Relaxed structures from a DFT study of Mg on Ga's site near the interface of amorphous HfO2 on amorphous InGa3Zn2O8

They can include metastable forms and reference structures, such as a clean host or a free molecule. Learned potentials proposed many of the starting structures, and made any amorphous part.

A periodic cell (Ga29Hf40In10MgO160Zn20, charge -1), relaxed in r2SCAN:
260
Lattice="11 0 0 0 11 0 0 0 25.96" pbc="T T T"
O 6.25 8.432 0.001
Ga 0.856 4.803 0.163
O 0.606 1.336 0.428
Mg 1.744 9.409 0.47
O 4.243 10.98 0.636
O 4.506 5.687 0.697
O 10.262 5.801 0.908
O 3.466 8.409 0.881
Zn 4.786 1.858 0.987
O 0.26 8.181 0.999
In 9.763 2.432 1.102
O 7.779 9.937 1.275
O 1.812 5.524 1.63
Zn 7.33 0.812 1.71
O 7.153 5.82 1.692
Zn 7.049 7.962 1.758
In 9.84 9.754 1.852
Zn 5.688 4.541 2.037
Ga 4.464 9.723 2.038
O 1.024 10.407 2.024
O 6.216 2.599 2.146
Ga 1.402 1.273 2.169
O 3.162 2.016 2.184
Ga 0.504 6.785 2.263
O 0.609 3.042 2.396
In 3.472 6.749 2.397
O 8.916 7.719 2.396
O 9.325 0.857 2.484
Ga 8.875 5.636 2.525
O 8.92 3.736 2.553
Zn 2.606 3.833 2.69
O 5.793 0.014 2.935
O 5.228 8.042 2.855
O 1.752 7.826 3.151
O 4.219 4.891 3.358
O 10.59 5.81 3.545
O 3.388 10.145 3.49
Zn 7.56 2.879 3.597
Zn 4.08 0.996 3.682
Ga 1.556 9.64 3.702
Ga 0.134 4.076 3.881
O 10.231 9.616 4.032
O 1.174 0.784 4.127
O 8.19 5.99 4.329
In 10.079 0.771 4.503
In 8.988 7.933 4.52
Ga 6.725 10.623 4.454
O 1.876 4.267 4.574
Ga 5.397 7.84 4.71
O 7.04 8.86 4.747
O 8.011 0.929 4.948
O 3.477 6.883 4.895
O 10.213 2.966 5.03
O 6.622 3.513 5.111
O 3.701 1.973 5.243
Ga 3.455 5.032 5.151
Ga 7.2 5.155 5.569
O 1.603 9.293 5.572
O 5.884 6.406 5.728
O 5.84 0.228 5.963
In 1.916 1.285 6.018
Ga 2.732 8.003 6.126
Zn 5.068 2.886 6.163
O 4.544 8.669 6.365
O 9.705 7.895 6.479
O 10.801 0.329 6.575
Zn 10.98 9.328 6.633
Ga 7.429 1.084 6.752
Ga 10.425 3.391 6.795
O 4.066 4.506 6.839
Ga 4.721 10.364 7.103
O 1.052 2.678 7.313
O 10.512 5.138 7.3
O 7.913 5.176 7.3
O 3.017 0.02 7.389
Zn 5.638 7.225 7.411
O 6.299 2.3 7.58
O 9.08 2.308 7.578
Ga 9.106 6.597 7.628
O 2.018 7.408 7.714
O 8.286 10.748 7.797
Ga 9.906 0.619 8.209
O 7.38 7.63 8.249
Zn 0.917 5.86 8.274
O 5.752 10.385 8.616
In 7.681 3.581 8.678
O 0.378 9.799 8.653
Ga 4.2 4.648 8.769
O 4.533 6.637 8.889
Ga 7.428 9.408 8.86
Ga 2.175 10.327 8.882
Zn 1.752 2.652 9.023
Zn 5.45 1.511 9.176
O 3.756 2.854 9.152
O 10.189 6.887 9.219
Ga 2.837 7.376 9.446
O 6.001 4.602 9.597
O 2.354 5.45 9.6
O 3.44 9.167 9.568
O 1.934 0.766 9.962
O 9.9 0.994 10.043
Ga 10.71 8.676 10.005
O 7.165 2.026 10.088
O 8.936 9.316 10.134
In 6.32 6.63 10.18
O 8.86 4.146 10.449
O 6.416 8.827 10.493
O 1.327 7.827 10.603
Ga 9.548 5.86 10.685
Ga 4.848 9.877 10.664
O 4.825 0.7 10.788
O 1.129 3.133 10.768
Ga 8.3 0.915 11.017
Zn 0.482 0.438 11.142
In 3.297 1.993 11.205
O 8.138 6.844 11.195
Ga 1.839 4.801 11.414
Zn 7.201 3.459 11.535
O 3.536 4.021 11.696
O 10.972 5.318 11.692
Ga 7.948 8.79 11.694
O 5.074 6.685 11.863
O 0.081 9.603 11.861
In 10.257 3.141 12.022
O 7.689 10.667 12.218
O 4.499 9.362 12.382
O 8.332 2.096 12.501
Ga 4.728 5.065 12.527
Ga 1.131 8.041 12.494
O 10.961 1.288 12.815
O 2.108 6.324 12.821
O 2.79 0.933 12.921
O 6.238 4.131 12.967
Zn 5.684 8.059 13.187
O 1.278 3.717 13.335
O 10.582 7.405 13.405
O 7.59 8.233 13.391
Zn 10.367 10.406 13.469
Zn 3.453 10.223 13.632
O 9.703 4.198 13.814
Hf 0.249 5.52 13.875
Hf 7.405 0.806 14.084
Hf 1.542 1.932 14.104
O 2.098 8.622 14.06
O 4.307 5.249 14.377
Zn 8.916 7.437 14.546
O 5.713 2.029 14.7
Hf 3.178 6.93 14.71
O 8.921 10.679 14.732
Hf 5.76 4.024 15.038
O 4.917 7.951 14.968
O 0.544 10.827 15.049
O 8.446 2.137 15.334
O 6.12 10.617 15.257
O 1.663 5.674 15.366
O 3.004 2.425 15.499
O 3.303 10.573 15.526
O 7.352 5.063 15.583
O 10.079 5.951 15.617
O 0.355 2.239 15.741
Hf 9.155 4.074 15.82
Hf 9.933 0.86 16.101
Hf 4.6 0.988 16.115
O 7.954 7.877 16.171
Hf 1.564 9.473 16.156
Hf 6.169 8.87 16.423
O 2.697 7.682 16.6
O 10.992 8.121 16.702
O 5.409 3.956 17.015
O 10.972 4.14 17.072
Hf 0.696 6.223 17.089
Hf 1.825 3.002 17.151
O 5.48 7.201 17.546
O 10.132 10.397 17.492
O 5.961 1.222 17.595
O 8.447 4.294 17.723
Hf 6.863 5.65 17.797
Hf 9.14 8.505 17.753
O 3.502 1.888 17.887
O 9.521 1.86 17.865
O 4.944 9.734 17.898
O 7.501 9.717 17.888
O 2.155 10.102 17.892
O 2.2 4.84 18.007
Hf 3.688 8.1 18.434
O 1.048 1.768 18.539
O 8.238 6.864 18.694
Hf 5.287 2.857 18.791
Hf 10.062 3.675 18.911
O 10.753 5.792 18.907
O 1.66 7.529 18.986
Hf 10.097 0.449 19.238
Hf 6.432 10.963 19.213
Hf 2.696 0.505 19.321
O 6.09 4.782 19.404
O 10.136 8.45 19.552
O 3.849 6.477 19.666
O 6.936 2.11 19.777
Hf 1.799 5.639 19.924
O 4.651 0.948 19.969
O 3.28 9.445 20.083
O 8.395 10.82 20.112
O 0.779 10.796 20.188
O 0.749 3.915 20.293
O 8.874 4.552 20.287
O 9.879 2.11 20.436
O 4.198 3.461 20.418
Hf 9.47 6.521 20.473
Hf 0.968 8.781 20.525
O 6.155 9.76 20.901
O 2.384 1.609 21.117
Hf 4.763 5.344 21.181
Hf 7.617 3.268 21.28
O 0.418 6.789 21.28
O 8.061 7.694 21.329
Hf 0.581 2.304 21.522
O 2.679 5.603 21.738
Hf 8.112 9.644 21.804
Hf 4.386 9.062 21.864
Hf 4.231 2.043 21.998
O 6.666 4.929 21.965
O 5.292 7.196 22.016
O 10.315 9.393 21.975
O 2.299 8.435 22.12
O 6.245 2.159 22.491
O 9.153 5.752 22.527
O 4.262 10.982 22.501
O 8.738 2.794 22.89
O 4.288 4.013 22.882
Hf 7.241 6.697 22.979
O 0.556 3.485 23.105
Hf 1.653 6.767 23.088
O 0.33 0.989 23.18
O 7.119 8.754 23.441
O 8.671 10.776 23.442
Hf 10.717 10.154 23.749
Hf 9.725 4.324 23.817
O 3.24 1.795 23.962
O 4.205 8.94 24.013
O 0.532 8.259 24.128
Hf 7.121 2.212 24.406
O 3.109 6.327 24.398
O 0.303 5.793 24.487
O 5.806 5.974 24.461
Hf 3.9 10.897 24.531
O 6.097 0.335 24.698
Hf 1.306 2.051 24.673
Hf 4.133 4.455 24.792
O 8.424 6.771 24.779
O 1.873 10.602 24.825
O 8.05 3.987 24.969
Hf 7.515 9.948 25.113
Hf 4.616 7.468 25.346
O 5.45 3.004 25.41
Hf 10.212 7.359 25.41
O 9.604 9.429 25.397
O 10.686 3.446 25.482
O 2.323 3.77 25.471
Zn 7.24 5.513 25.786
O 8.227 1.337 25.892

A periodic cell (Ga29Hf40In10MgO160Zn20, charge +1), relaxed in r2SCAN:
260
Lattice="11 0 0 0 11 0 0 0 25.96" pbc="T T T"
O 6.262 8.27 0.01
Ga 0.916 4.763 0.093
O 10.988 10.793 0.342
Mg 1.639 9.45 0.359
O 4.516 0.012 0.597
O 0.57 1.096 0.699
O 4.484 5.692 0.71
Zn 4.793 1.909 0.838
O 3.409 8.407 0.8
O 10.215 5.786 0.922
O 0.147 8.268 1.13
In 9.765 2.454 1.174
O 7.466 10.047 1.351
O 1.765 5.54 1.577
Zn 7.288 0.927 1.655
O 7.107 5.746 1.687
In 9.55 9.759 1.738
Zn 6.845 7.957 1.851
Ga 4.152 9.838 1.975
O 3.25 2.16 2.117
Zn 5.639 4.561 2.091
Ga 0.453 6.765 2.249
In 3.446 6.744 2.34
O 2.248 10.333 2.284
Ga 1.651 1.232 2.375
O 6.104 2.396 2.387
O 0.635 2.963 2.413
O 8.729 7.767 2.387
O 9.269 0.843 2.526
Ga 8.808 5.616 2.529
O 8.889 3.712 2.607
Zn 2.53 3.927 2.623
O 5.02 8.121 2.902
O 1.73 7.745 3.184
O 5.109 10.838 3.313
O 4.181 4.875 3.367
O 10.526 5.803 3.525
Zn 4.562 1.722 3.59
Ga 1.272 9.469 3.723
Zn 7.667 2.792 3.765
O 10.349 9.575 3.823
Ga 0.079 4.056 3.863
O 1.12 0.696 4.107
O 8.132 5.983 4.311
In 10.013 0.753 4.517
O 1.814 4.286 4.531
In 8.938 7.92 4.494
Ga 6.508 10.598 4.469
Ga 5.336 7.812 4.729
O 6.991 8.859 4.667
O 7.895 0.9 4.894
O 3.451 6.856 4.934
O 10.158 2.942 5.016
O 6.533 3.522 5.098
O 3.686 2.092 5.215
Ga 3.391 5.005 5.163
O 1.656 9.302 5.54
Ga 7.166 5.143 5.575
O 5.88 6.416 5.751
O 5.804 0.226 6.05
In 1.952 1.244 5.976
Ga 2.733 7.973 6.171
Zn 5.018 2.929 6.298
O 9.727 7.89 6.409
O 4.527 8.676 6.37
O 10.753 0.263 6.51
Zn 0.036 9.28 6.703
Ga 7.396 1.054 6.768
Ga 10.424 3.374 6.791
O 4.002 4.543 6.864
Ga 4.703 10.339 7.187
O 1.032 2.592 7.28
O 10.536 5.125 7.275
O 7.938 5.161 7.272
O 2.995 0.015 7.384
Zn 5.649 7.217 7.441
O 9.072 2.284 7.55
O 6.308 2.308 7.598
Ga 9.107 6.604 7.604
O 1.958 7.461 7.74
O 8.281 10.723 7.777
Ga 9.899 0.598 8.189
O 7.409 7.634 8.221
Zn 0.896 5.862 8.309
O 0.361 9.826 8.649
In 7.692 3.589 8.684
O 5.761 10.386 8.666
Ga 4.165 4.678 8.807
O 4.517 6.668 8.9
Ga 7.437 9.396 8.877
Ga 2.163 10.348 8.905
Zn 1.741 2.653 9.001
O 3.743 2.865 9.134
Zn 5.447 1.552 9.21
O 10.189 6.897 9.192
Ga 2.825 7.402 9.464
O 5.99 4.624 9.563
O 2.35 5.472 9.602
O 3.443 9.192 9.55
O 1.917 0.786 9.967
O 9.89 0.991 10.021
Ga 10.703 8.697 10.025
O 7.167 2.045 10.097
O 8.933 9.32 10.14
In 6.31 6.626 10.211
O 8.859 4.16 10.439
O 6.417 8.813 10.5
O 1.321 7.852 10.606
O 1.117 3.153 10.742
Ga 9.546 5.874 10.674
Ga 4.859 9.893 10.668
O 4.808 0.718 10.794
Ga 8.301 0.922 11.018
Zn 0.463 0.46 11.148
In 3.277 2.007 11.212
O 8.141 6.855 11.194
Ga 1.829 4.808 11.425
Zn 7.211 3.466 11.552
O 3.537 4.04 11.665
O 10.967 5.34 11.685
Ga 7.944 8.795 11.709
O 5.049 6.701 11.87
O 0.072 9.618 11.861
In 10.257 3.158 12.022
O 7.687 10.674 12.217
O 4.491 9.379 12.381
O 8.338 2.103 12.501
Ga 4.71 5.079 12.53
Ga 1.125 8.059 12.507
O 10.957 1.304 12.82
O 2.101 6.342 12.825
O 2.782 0.947 12.931
O 6.233 4.158 12.957
Zn 5.669 8.075 13.195
O 1.28 3.736 13.314
O 10.574 7.424 13.409
O 7.576 8.236 13.402
Zn 10.357 10.417 13.476
Zn 3.445 10.235 13.638
O 9.704 4.213 13.809
Hf 0.243 5.541 13.873
Hf 7.402 0.814 14.089
Hf 1.537 1.953 14.105
O 2.092 8.636 14.073
O 4.296 5.258 14.376
Zn 8.901 7.439 14.556
O 5.715 2.043 14.688
Hf 3.172 6.941 14.718
O 8.911 10.683 14.744
Hf 5.758 4.038 15.024
O 4.906 7.967 14.978
O 0.528 10.828 15.055
O 8.449 2.147 15.337
O 6.109 10.63 15.26
O 1.659 5.68 15.369
O 3.005 2.45 15.494
O 3.292 10.587 15.538
O 7.349 5.08 15.577
O 10.076 5.967 15.618
O 0.364 2.236 15.757
Hf 9.148 4.088 15.813
Hf 9.927 0.866 16.11
Hf 4.592 1.009 16.102
O 7.94 7.872 16.192
Hf 1.555 9.489 16.163
Hf 6.164 8.883 16.425
O 2.678 7.688 16.615
O 10.983 8.13 16.721
O 5.404 3.968 16.998
O 10.97 4.153 17.068
Hf 0.691 6.231 17.083
Hf 1.827 3.016 17.152
O 10.134 10.41 17.512
O 5.953 1.236 17.588
O 5.472 7.221 17.551
O 8.453 4.308 17.715
Hf 6.874 5.679 17.773
Hf 9.139 8.519 17.758
O 3.492 1.89 17.881
O 9.512 1.865 17.881
O 4.944 9.747 17.923
O 7.505 9.744 17.883
O 2.138 10.116 17.913
O 2.19 4.846 18.027
Hf 3.677 8.117 18.436
O 1.04 1.811 18.577
O 8.25 6.878 18.703
Hf 5.288 2.885 18.762
Hf 10.07 3.676 18.902
O 10.775 5.795 18.929
O 1.651 7.551 19.023
Hf 6.409 10.967 19.191
Hf 2.673 0.529 19.321
Hf 10.057 0.454 19.258
O 6.069 4.818 19.373
O 10.123 8.48 19.584
O 3.837 6.501 19.666
O 6.927 2.133 19.772
Hf 1.792 5.644 19.933
O 4.643 0.97 19.965
O 3.252 9.456 20.105
O 8.361 10.822 20.145
O 8.86 4.561 20.244
O 0.736 10.825 20.232
O 4.155 3.491 20.363
O 0.73 3.922 20.36
O 9.839 2.125 20.463
Hf 9.476 6.512 20.463
Hf 0.956 8.802 20.535
O 6.133 9.727 20.878
O 2.382 1.604 21.147
Hf 4.787 5.359 21.131
Hf 7.684 3.238 21.261
O 0.405 6.83 21.32
O 8.063 7.663 21.358
Hf 0.577 2.284 21.536
O 2.67 5.66 21.758
Hf 8.054 9.617 21.802
Hf 4.274 2.067 21.918
O 6.695 4.915 21.92
Hf 4.376 9.06 21.85
O 5.278 7.182 22.029
O 10.229 9.38 22.073
O 2.272 8.49 22.176
O 6.284 2.189 22.484
O 9.189 5.654 22.496
O 4.294 10.995 22.456
O 4.327 4.046 22.809
O 8.799 2.757 22.913
Hf 7.242 6.629 22.959
Hf 1.657 6.815 23.081
O 0.631 3.404 23.159
O 0.343 0.91 23.278
O 7.049 8.704 23.435
O 8.549 10.793 23.493
Hf 9.784 4.307 23.833
Hf 10.498 10.177 23.837
O 3.362 1.904 23.904
O 4.226 8.981 24.031
Hf 7.249 2.196 24.358
O 3.095 6.277 24.394
O 0.575 8.398 24.36
O 0.315 5.797 24.501
O 5.79 5.912 24.451
Hf 4.067 10.968 24.48
O 6.152 0.399 24.636
Hf 1.453 1.94 24.677
Hf 4.168 4.407 24.714
O 8.464 6.651 24.717
O 8.147 3.965 25.002
O 2.145 10.948 25.034
Hf 7.341 9.838 25.117
Hf 4.572 7.432 25.307
O 5.56 3.058 25.43
O 9.296 9.223 25.405
O 10.816 3.302 25.541
O 2.39 3.694 25.518
Hf 10.174 7.329 25.467
Zn 7.227 5.477 25.767
O 8.272 1.41 25.954

A periodic cell (Ga29Hf40In10MgO160Zn20, charge +1), relaxed in r2SCAN:
260
Lattice="11 0 0 0 11 0 0 0 25.96" pbc="T T T"
O 10.969 0.678 0.141
Ga 0.942 4.774 0.063
Mg 1.778 9.625 0.533
O 4.192 0.037 0.557
O 1.327 0.997 0.65
O 4.484 5.706 0.723
Zn 4.691 1.9 0.791
O 3.436 8.43 0.829
O 10.21 5.896 0.943
In 9.748 2.382 1.147
O 0.213 8.434 1.098
O 7.448 10.055 1.352
O 1.756 5.548 1.558
Zn 7.208 0.923 1.651
O 7.112 5.783 1.689
Zn 6.86 7.977 1.823
In 9.531 9.749 1.752
Ga 4.205 9.85 2.018
Zn 5.647 4.559 2.068
O 3.301 2.227 2.202
Ga 0.437 6.798 2.211
O 6.113 2.453 2.346
In 3.452 6.762 2.349
O 0.602 2.917 2.417
O 8.749 7.797 2.394
O 9.335 0.779 2.511
Ga 1.724 1.299 2.507
Ga 8.818 5.612 2.512
O 2.343 10.32 2.474
O 8.892 3.699 2.561
Zn 2.532 3.979 2.608
O 5.019 8.163 2.927
O 1.711 7.711 3.187
O 5.264 10.924 3.199
O 4.196 4.913 3.37
O 10.533 5.799 3.507
Zn 4.65 1.793 3.613
Zn 7.682 2.82 3.751
Ga 0.074 4.049 3.846
Ga 1.289 9.421 3.782
O 10.377 9.567 3.857
O 1.129 0.746 4.181
O 8.14 5.975 4.298
In 10.035 0.753 4.535
O 1.819 4.276 4.51
In 8.958 7.905 4.503
Ga 6.56 10.596 4.454
Ga 5.349 7.817 4.745
O 7.011 8.853 4.673
O 7.92 0.911 4.881
O 3.453 6.869 4.945
O 10.134 2.961 5.012
O 6.538 3.519 5.09
O 3.728 2.08 5.229
Ga 3.39 5.015 5.156
Ga 7.176 5.141 5.569
O 1.663 9.281 5.587
O 5.889 6.412 5.753
O 5.824 0.212 6.025
In 1.988 1.273 6.016
Ga 2.752 7.961 6.212
Zn 5.026 2.954 6.319
O 9.734 7.883 6.419
O 4.544 8.672 6.383
O 10.76 0.266 6.535
Zn 0.032 9.282 6.726
Ga 7.406 1.056 6.759
Ga 10.418 3.384 6.786
O 3.993 4.555 6.863
Ga 4.724 10.343 7.181
O 1.036 2.622 7.281
O 10.538 5.129 7.287
O 7.943 5.155 7.266
O 3.017 0.015 7.394
Zn 5.663 7.203 7.45
O 9.072 2.288 7.548
O 6.313 2.301 7.594
Ga 9.112 6.599 7.613
O 1.968 7.445 7.766
O 8.284 10.723 7.771
Ga 9.894 0.606 8.195
O 7.42 7.629 8.222
Zn 0.899 5.854 8.332
In 7.694 3.587 8.687
O 0.377 9.812 8.662
O 5.775 10.39 8.662
Ga 4.16 4.677 8.815
O 4.523 6.665 8.905
Ga 7.445 9.393 8.876
Ga 2.175 10.34 8.91
Zn 1.737 2.658 9.007
O 3.744 2.86 9.124
Zn 5.451 1.548 9.21
O 10.194 6.894 9.203
Ga 2.834 7.395 9.486
O 5.99 4.62 9.559
O 2.36 5.462 9.617
O 3.453 9.186 9.559
O 1.918 0.785 9.959
O 9.891 0.99 10.023
Ga 10.709 8.692 10.034
O 7.169 2.042 10.095
O 8.937 9.319 10.139
In 6.311 6.619 10.219
O 8.858 4.158 10.439
O 6.42 8.806 10.494
O 1.328 7.844 10.616
O 1.119 3.146 10.747
Ga 9.547 5.87 10.682
Ga 4.868 9.889 10.671
O 4.811 0.713 10.793
Ga 8.301 0.919 11.019
Zn 0.469 0.455 11.146
In 3.277 1.999 11.209
O 8.141 6.851 11.196
Ga 1.834 4.795 11.442
Zn 7.213 3.461 11.555
O 3.545 4.027 11.666
O 10.969 5.33 11.687
Ga 7.945 8.793 11.709
O 5.046 6.693 11.873
O 0.073 9.614 11.859
In 10.257 3.152 12.025
O 7.682 10.669 12.213
O 4.505 9.374 12.382
O 8.338 2.098 12.501
Ga 4.713 5.069 12.536
Ga 1.127 8.052 12.51
O 10.952 1.297 12.813
O 2.105 6.33 12.825
O 2.772 0.933 12.918
O 6.239 4.154 12.96
Zn 5.676 8.066 13.198
O 1.279 3.726 13.311
O 10.575 7.416 13.404
O 7.582 8.232 13.401
Zn 10.355 10.415 13.471
Zn 3.452 10.23 13.63
O 9.701 4.208 13.809
Hf 0.241 5.533 13.874
Hf 7.398 0.81 14.088
Hf 1.534 1.939 14.105
O 2.096 8.63 14.066
O 4.297 5.246 14.38
Zn 8.902 7.43 14.558
O 5.709 2.037 14.689
Hf 3.173 6.931 14.714
O 8.913 10.683 14.738
Hf 5.763 4.032 15.03
O 4.907 7.957 14.975
O 0.535 10.839 15.046
O 8.439 2.145 15.334
O 6.111 10.625 15.256
O 1.657 5.67 15.365
O 2.998 2.436 15.492
O 3.296 10.582 15.524
O 7.351 5.078 15.575
O 10.074 5.965 15.613
O 0.349 2.248 15.743
Hf 9.15 4.083 15.814
Hf 9.925 0.869 16.104
Hf 4.593 0.999 16.105
Hf 1.556 9.485 16.148
O 7.939 7.864 16.193
Hf 6.165 8.88 16.422
O 2.674 7.682 16.603
O 10.98 8.135 16.704
O 5.408 3.97 17.003
Hf 1.823 3.02 17.146
O 10.968 4.155 17.068
Hf 0.691 6.238 17.078
O 5.466 7.218 17.547
O 10.131 10.412 17.504
O 5.958 1.234 17.588
O 8.446 4.312 17.715
Hf 6.865 5.678 17.777
Hf 9.139 8.519 17.755
O 3.497 1.896 17.879
O 9.512 1.872 17.872
O 4.942 9.749 17.905
O 7.505 9.74 17.878
O 2.155 10.109 17.889
O 2.192 4.852 18.018
Hf 3.676 8.118 18.422
O 1.04 1.807 18.558
O 8.233 6.883 18.709
Hf 5.292 2.875 18.766
Hf 10.058 3.685 18.897
O 10.755 5.808 18.906
O 1.648 7.551 19.002
Hf 10.077 0.464 19.246
Hf 6.424 10.967 19.194
Hf 2.683 0.518 19.304
O 6.065 4.816 19.381
O 10.124 8.469 19.571
O 3.839 6.505 19.671
O 6.931 2.13 19.777
Hf 1.793 5.658 19.919
O 4.648 0.957 19.966
O 3.267 9.449 20.085
O 8.377 10.833 20.128
O 0.767 10.812 20.18
O 0.726 3.948 20.325
O 8.853 4.56 20.258
O 4.179 3.466 20.383
O 9.853 2.131 20.456
Hf 9.469 6.513 20.452
Hf 0.955 8.803 20.529
O 6.157 9.73 20.873
O 2.38 1.612 21.112
Hf 4.77 5.337 21.133
Hf 7.662 3.246 21.276
O 0.398 6.81 21.298
O 8.098 7.687 21.372
Hf 0.585 2.32 21.51
O 2.67 5.621 21.744
Hf 4.402 9.035 21.814
Hf 8.107 9.65 21.806
Hf 4.248 2.027 21.932
O 6.67 4.907 21.946
O 5.308 7.169 22
O 10.284 9.452 22.009
O 2.284 8.443 22.141
O 4.279 10.962 22.449
O 6.258 2.159 22.487
O 9.156 5.659 22.522
O 4.288 3.986 22.843
O 8.744 2.772 22.938
Hf 7.232 6.662 22.947
O 0.316 0.968 23.142
Hf 1.628 6.787 23.065
O 0.575 3.441 23.159
O 7.066 8.741 23.426
O 8.605 10.788 23.49
Hf 9.745 4.315 23.849
Hf 10.66 10.177 23.798
O 3.211 1.769 23.915
O 4.237 8.915 23.976
O 0.42 8.251 24.14
Hf 7.166 2.207 24.374
O 3.077 6.299 24.405
Hf 3.877 10.867 24.435
O 0.285 5.778 24.534
O 5.783 5.942 24.452
Hf 1.305 1.949 24.647
O 6.056 0.37 24.677
Hf 4.141 4.455 24.721
O 8.441 6.733 24.738
O 1.861 10.532 24.684
O 8.111 3.971 25.034
Hf 7.379 9.908 25.079
Hf 4.581 7.454 25.317
O 5.498 3.058 25.426
O 2.38 3.698 25.46
Hf 10.155 7.394 25.452
O 9.404 9.377 25.465
O 10.804 3.32 25.583
Zn 7.223 5.515 25.764
O 8.188 1.374 25.944
O 6.265 8.321 25.951
